Simulation summary

According to r2SCAN, a substitutional Sc impurity at the Zr site (13-fold site) in intermetallic Zr6CoSn2 [P-62m] (1 in every 18 substituted) has a lattice constant a of 7.984 Å, a lattice constant c of 3.492 Å, an avg. dopant–NN distance (13 neighbors) of 3.234 Å and a change in average atomic volume of 0.111 %.